Calculated properties

r2SCAN run on trigonal MoSi3C4 (P3m1) finished: volume = 10.9 Å³/atom
PW91 run on tetragonal ordered In0.5Al0.5P (P-4m2), -1% (001) biaxial strain finished: volume = 23.1 Å³/atom